Cu(vtms) adsorbed on Al/Cu-terminated θ-CuAl2(101) (vtms: vinyltrimethylsilane, SiC5H12) was studied in rev-vdW-DF2, where its total net Bader charge summed over the adsorbate atoms equals -1.64 e, its work function change upon adsorption at one adsorbate per 1.41 nm² equals -0.30 eV and its highest harmonic wavenumber of the adsorbate equals 3013 cm⁻¹.
Within DD-PBE0 on HSE06 geometries, Ti(Hf)–Y(Hf) in o-hafnium dioxide (Pca21, no. 29) (charge 0, spin 1/2, about C1 symmetry, nucleus: O with 3 Hf at 2.05 to 2.15 Å, 2.71 Å from the atom with the most spin) (remark: a lower, rearranged state exists; the electron may be partly the host's own) is found to have a ¹⁷O hyperfine coupling (Axx + Ayy + Azz)/3 of -5.43 MHz, an electron–nuclear dipolar coupling constant T for ¹⁷O (A∥ = A_iso + 2T) of -6.19 MHz, a ¹⁷O quadrupolar coupling constant CQ of 1.07 MHz and a local spin population from Voronoi analysis of 0.034 electrons.
Within PBEsol, amorphous Mo45Si30N25 (melt-quenched) (remark: a learned potential made the glass) is found to have a ρ of 7.07 g cm⁻³.
the homogeneous gas reaction in which VOCl3 and SiH2Cl2 swap ligands to yield VH(O)Cl2 and SiHCl3 was studied in ωB97X-D3(BJ), where its ΔSr(T = 298 K, P = 1 bar) equals 10.3 J/(mol K) and its change in zero-point energy on reaction equals -3.1 kJ mol⁻¹.
Within rev-vdW-DF2, a bilayer of PtSSe (S-Pt-Se from the bottom) midway between AbC AcB and AbC BaC stacking (stacking listed bottom to top, anions in uppercase) (remark: not checked against measurements; sensitive to the choice of valence shells) is found to have an energy difference relative to the AbC AcB stacking configuration of 21.96 meV per unit cell and an interlayer separation measured between the facing planes of atoms of 2.942 angstrom.
HCOOH* → HCO* + OH* on CO/Ru(10-15) (CO precoverage = 8.9 nm⁻²) (surface cell area 1.35 nm²) was studied in RPBE//rev-vdW-DF2 (remark: not checked against measurements; the layer rearranges into a higher form than its reference, and a lower one may exist; the search may have missed a lower arrangement of the layer), where its reaction energy with each species adsorbed separately equals 0.29 eV.
An O atom (bonded to 2 In, 1 Ga and 1 Zn; to 2 In and 1 Ga without the defect; 3.29 Å from the defect) at interstitial H (charge -1; as a hydroxyl; nearest metals Ga at 2.3 Å, Ga at 2.4 Å, In at 2.5 Å, Ga at 2.6 Å and In at 2.9 Å) in amorphous In-Ga-Zn-O (In:Ga:Zn = 1:2:1) was studied in LAK on r2SCAN geometries (remark: such values missed their lab check; a learned potential made the glass; metals trap two of the electrons, and in HSE06 such forms are almost never as stable as charge +1; includes a lasting rearrangement of the glass), where its NQCC C_Q for ¹⁷O equals -3.23 MHz.
Ca(Ga)–Ga(i) in wurtzite gallium(III) nitride (P63mc, no. 186) (lowest-energy structure taken separately for each charge) was studied in HSE06 (remark: not checked against measurements), where its change in defect formation energy at -1.5% volumetric strain under hydrostatic deformation, charge state 0 equals 561 meV, its change in defect formation energy at +1.5% volumetric strain under hydrostatic deformation, charge state 0 equals -547 meV, its E_form(ε_biax = -2%) − E_form(ε_biax = 0), (001) plane, q = 0 equals 715 meV, its E_form(ε_biax = +2%) − E_form(ε_biax = 0), (001) plane, q = 0 equals -810 meV, its formation enthalpy change of the defect in charge state 0 with uniaxial loading along [100] to -1% strain, preferred orientation equals 73 meV and its formation enthalpy change of the defect in charge state 0 with uniaxial loading along [100] to +1% strain, preferred orientation equals -190 meV.
Within LAK on r2SCAN geometries, an In atom (bonded to 6 O; 2.88 Å from the defect) at interstitial H (charge -1; as a hydroxyl; nearest metals In at 2.6 Å, In at 2.7 Å, In at 2.7 Å, In at 2.8 Å and In at 2.9 Å) in In2O3 (amorphous) (remark: such values missed their lab check, which had only other elements; a learned potential made the glass; it may ionize in a larger cell; metals trap two of the electrons, and in HSE06 such forms are almost never as stable as charge +1; includes a lasting rearrangement of the glass) is found to have a quadrupole coupling constant C_Q of ¹¹⁵In of -179 MHz.
Within PBEsol on r2SCAN geometries, an Nb atom dissolved interstitially in amorphous Ta50Si20N30 (geometry-optimized from the largest cavities, site average) (remark: not checked against measurements; a learned potential made the glass; an estimate, as the glass settled further at some sites) is found to have a solution energy with bulk niobium as the reference state of 0.01 eV.
A C atom (in C9H24N3Zr; bonded to 3 H and C; one of 3 alike) of the adsorbed product of the step O-H* + Zr(NEtMe)4 → O-Zr(NEtMe)3* + HNEtMe on hydroxylated α-Al2O3(0001) (15.3 bridging OH/nm²) (at a coverage of 0.73/nm²) was studied in HSE06 ΔSCF on r2SCAN+rVV10 geometries (remark: not checked against measurements; the product may have lower forms), where its core-level C 1s binding-energy shift relative to C bonded to 3 H and C in gaseous Zr(NEtMe)4 equals -1.36 eV.
Within PBE0-D3(BJ)//ωB97X-D3(BJ), the gas-phase dissociation W(CO)4(thf) → W(CO)3(thf) + CO (thf: tetrahydrofuran) (remark: not checked against measurements) is found to have a bond strength (BDE, 0 K) of 2.01 eV.